DFT results

r2SCAN+rVV10 predicts that ScAlP2 in P3m1, trigonal has an E_hull (compound itself excluded from the hull) of 28 meV/atom.
r2SCAN+rVV10 gives Cu2P2O7 in P-1, triclinic an E_hull (compound itself excluded from the hull) of 33 meV/atom.
r²SCAN gives Ge3WN6 in P3m1, trigonal an E_hull (compound itself excluded from the hull) of -4 meV/atom.
r2SCAN+rVV10 predicts that TaNbSb2 in C2/m has an E_hull (compound itself excluded from the hull) of 14 meV/atom and a N(EF) of 0.31 per eV per atom.
r²SCAN predicts that BeB9O13(OH)3 in P1, triclinic has an E_hull (compound itself excluded from the hull) of 36 meV/atom.
r²SCAN predicts that CaMn3O4 in Pmn21 has an E_hull (compound itself excluded from the hull) of 48 meV/atom.
r2SCAN+U gives Mo19O49 in P1 an E_hull (compound itself excluded from the hull) of 40 meV/atom.
r2SCAN+rVV10 predicts that Y2TaTe5 in P-1, triclinic has an E_hull (compound itself excluded from the hull) of 44 meV/atom and a N(EF) of 0.20 per eV per atom.
vdW-DF3-opt2 predicts that AgSbTeS in Pnma has an E_hull (compound itself excluded from the hull) of 57 meV/atom.
r2SCAN+rVV10 predicts that IrWSe5 in P-1, triclinic has an E_hull (compound itself excluded from the hull) of 67 meV/atom and a N(EF) of 0.20 per eV per atom.
r²SCAN gives Ba3Ca2O5 in P3 an E_hull (compound itself excluded from the hull) of 59 meV/atom and a cohesive energy Ec of 5.33 eV atom⁻¹.
r²SCAN predicts that V3W5Cu2 in Pbcm has an E_hull (compound itself excluded from the hull) of 23 meV/atom, a cohesive energy Ec of 6.22 eV atom⁻¹ and a N(EF) of 0.45 per eV per atom.
r²SCAN gives Th14Hf7TiO44 in P1 an E_hull (compound itself excluded from the hull) of 41 meV/atom.
r2SCAN+rVV10 gives Cr3TeSe2 in Cmcm an E_hull (compound itself excluded from the hull) of 52 meV/atom and a N(EF) of 0.35 per eV per atom.
r²SCAN predicts that GaAl3O6 in R-3, rhombohedral has an E_hull (compound itself excluded from the hull) of 13 meV/atom.
r2SCAN+U gives Fe2O3 in P-6m2, hexagonal an E_hull (compound itself excluded from the hull) of 190 meV/atom.
r2SCAN+U predicts that Ti2GeO5 in Imma, orthorhombic has an E_hull (compound itself excluded from the hull) of 35 meV/atom and a N(EF) of 0.02 per eV per atom.
r2SCAN+rVV10 gives NbPd3Te3 in P21/m an E_hull (compound itself excluded from the hull) of 50 meV/atom, a cohesive energy Ec of 4.36 eV atom⁻¹ and a N(EF) of 0.48 per eV per atom.
r2SCAN+rVV10 predicts that BiSb2Se5 in C2/m, monoclinic has an E_hull (compound itself excluded from the hull) of 80 meV/atom, a cohesive energy Ec of 2.94 eV atom⁻¹ and a N(EF) of 0.33 per eV per atom.
r2SCAN+rVV10 gives FeScAlCrTe6 in Cm, monoclinic an E_hull (compound itself excluded from the hull) of 62 meV/atom and a cohesive energy Ec of 3.74 eV atom⁻¹.
r²SCAN predicts that ZnAl2B2ON4 in P2_1, monoclinic has an E_hull (compound itself excluded from the hull) of 36 meV/atom.
r²SCAN gives Al3C2N in Cm, monoclinic an E_hull (compound itself excluded from the hull) of 89 meV/atom and a cohesive energy Ec of 5.72 eV atom⁻¹.
r²SCAN predicts that Mg2TaO4 in P1, triclinic has an E_hull (compound itself excluded from the hull) of 86 meV/atom and a cohesive energy Ec of 6.16 eV atom⁻¹.
r²SCAN gives BaSiBi2 in P21 an E_hull (compound itself excluded from the hull) of 63 meV/atom.